Simulation summary

At the DFT (PBEsol) level, a sheet of TlGaSSe shows a mean distance to the nearest neighbour of 2.529 Å, a height between the outermost atoms of 5.051 Å, a lattice constant a of 3.833 Å and a mean distance from the Tl site to its 4 nearest neighbours of 2.574 Å. According to DFT (PBE), trigonal NiPd (P-3m1) (-1.5% axial strain along [11-20] at fixed cross-section) has a mean distance to the nearest neighbour of 2.541 Å, a shortest distance from Pd to its first shell of neighbours of 2.622 Å and a longest distance from Pd to its first shell of neighbours of 2.839 Å. According to DFT (PBEsol), orthorhombic AuAg2Sn (Pmm2) ((010) biaxial strain, ε_∥ = +1.6%, ε_⊥ = 0) has a mean distance to the nearest neighbour of 2.887 Å, a shortest distance from Au to its first shell of neighbours of 2.847 Å and a longest distance from Au to its first shell of neighbours of 3.114 Å. At the DFT (PBE) level, CaCu5-type GdCo5 (-4.5% axial strain along [0001] at fixed cross-section) shows a mean distance to the nearest neighbour of 2.445 Å, a shortest distance from Co to its first shell of neighbours of 2.364 Å and a longest distance from Co to its first shell of neighbours of 2.465 Å. At the DFT (PBE) level, orthorhombic ordered Ta1.5Nb0.5O5 (Pmm2) ((100) biaxial strain, ε_∥ = +2%, ε_⊥ = 0) shows a mean distance to the nearest neighbour of 1.947 Å, a shortest distance from Nb to its first shell of neighbours of 1.893 Å and a longest distance from Nb to its first shell of neighbours of 2.308 Å. According to r2SCAN meta-GGA, rutile (titania) ((001) biaxial strain, ε_∥ = +1%, ε_⊥ = 0) has a mean distance to the nearest neighbour of 1.953 Å, a shortest distance from O to its first shell of neighbours of 1.953 Å and a longest distance from O to its first shell of neighbours of 2.005 Å. At the DFT (PBE) level, a sheet of In2SeS (+0.5% biaxial strain in its plane) shows a mean distance to the nearest neighbour of 2.616 Å, a height between the outermost atoms of 5.256 Å, a shortest distance from S to its first shell of neighbours of 2.572 Å and a longest distance from S to its first shell of neighbours of 2.572 Å. According to PBE+D3(BJ), triclinic V2O5 (vanadia) (P-1) ((100) biaxial strain, ε_∥ = +3%, ε_⊥ = 0) has a mean distance to the nearest neighbour of 1.693 Å, a shortest distance from O to its first shell of neighbours of 1.596 Å and a longest distance from O to its first shell of neighbours of 2.051 Å. At the r2SCAN meta-GGA level, monoclinic LaLuSc2O6 (Pm) (cell parameters taken from LaLuY2O6) shows a mean distance to the nearest neighbour of 2.164 Å and a mean distance from the Sc site to its first shell of neighbours of 2.211 Å. At the DFT (PBEsol) level, rhombohedral Ga3Al2As3Bi2 (R3m) (cell parameters taken from Ga3Al2Sb3Bi2) shows a mean distance to the nearest neighbour of 2.611 Å and a mean distance from the As site to its 4 nearest neighbours of 2.628 Å. According to rev-vdW-DF2, tetragonal ordered Sn0.5Ge0.5O (P4/nmm) ((001) biaxial strain, ε_∥ = +4.5%, ε_⊥ = 0) has a mean distance to the nearest neighbour of 2.212 Å, a shortest distance from O to its first shell of neighbours of 2.159 Å and a longest distance from O to its first shell of neighbours of 2.264 Å. According to DFT (PBEsol), rocksalt niobium(IV) carbide (cell parameters taken from NbN) has a mean distance to the nearest neighbour of 2.186 Å and a mean distance from the C site to its 6 nearest neighbours of 2.186 Å. At the DFT (PBEsol) level, trigonal YYbAl2O6 (P-3m1) (shear strain of +3.6% between the [1-100] and [0001] directions) shows a mean distance to the nearest neighbour of 1.923 Å, a shortest distance from Y to its first shell of neighbours of 2.221 Å and a longest distance from Y to its first shell of neighbours of 2.254 Å. At the DFT (PBEsol) level, monoclinic ordered Ga0.25Al0.75N (Pm) ((001) biaxial strain, ε_∥ = +2.25%, ε_⊥ = 0) shows a mean distance to the nearest neighbour of 1.920 Å, a shortest distance from Ga to its first shell of neighbours of 1.962 Å and a longest distance from Ga to its first shell of neighbours of 1.993 Å. According to r2SCAN meta-GGA, Pd3Au3Sn2 (Pmm2) (-2.4% biaxial strain in the (001) plane, other dimensions held) has a mean distance to the nearest neighbour of 2.802 Å, a shortest distance from Pd to its first shell of neighbours of 2.776 Å and a longest distance from Pd to its first shell of neighbours of 2.948 Å. According to DFT (PBEsol), a two-dimensional crystal of GeBi2Te4 has a mean distance to the nearest neighbour of 2.998 Å, a height between the outermost atoms of 11.11 Å, a lattice constant a of 4.256 Å and a mean distance from the Bi site to its 6 nearest neighbours of 3.126 Å. According to DFT (PBE), orthorhombic InSbSeTe2 (Imm2) (cell parameters taken from BiSbSeTe2) has a mean distance to the nearest neighbour of 3.079 Å and a mean distance from the In site to its 6 nearest neighbours of 3.170 Å. At the DFT (PBE) level, monoclinic Be5ZnO6 (Cm) ((001) biaxial strain, ε_∥ = +2%, ε_⊥ = 0) shows a mean distance to the nearest neighbour of 1.689 Å, a shortest distance from Be to its first shell of neighbours of 1.604 Å and a longest distance from Be to its first shell of neighbours of 1.774 Å. According to DFT (PBEsol), Cd3Bi2 (Pn-3m) (on the lattice of Cd3Sb2) has a mean distance to the nearest neighbour of 2.902 Å and a mean distance from the Bi site to its 6 nearest neighbours of 2.902 Å. At the r2SCAN meta-GGA level, HfZrGe2Se8 (C222) (on the lattice of HfZrTi2Se8) shows a mean distance to the nearest neighbour of 2.567 Å and a mean distance from the Ge site to its 6 nearest neighbours of 2.585 Å. At the DFT (PBEsol) level, monoclinic NbMoN2 (Cm) ((001) biaxial strain, ε_∥ = +2%, ε_⊥ = 0) shows a mean distance to the nearest neighbour of 2.193 Å, a shortest distance from Nb to its first shell of neighbours of 2.186 Å and a longest distance from Nb to its first shell of neighbours of 2.251 Å. At the DFT (PBEsol) level, SnPd3 (Pm-3m) (on the lattice of CoPd3) shows a mean distance to the nearest neighbour of 2.686 Å and a mean distance from the Sn site to its 12 nearest neighbours of 2.686 Å. At the rev-vdW-DF2 level, SnGeBi2Te5 (R3m) (+1.5% shear strain between [1-100] and [0001]) shows a mean distance to the nearest neighbour of 3.025 Å, a shortest distance from Te to its first shell of neighbours of 2.863 Å and a longest distance from Te to its first shell of neighbours of 3.419 Å. At the DFT (PBEsol) level, orthorhombic Re3Fe3Ni2 (Amm2) (cell parameters taken from Re3Fe3Pt2) shows a mean distance to the nearest neighbour of 2.593 Å and a mean distance from the Ni site to its 12 nearest neighbours of 2.663 Å.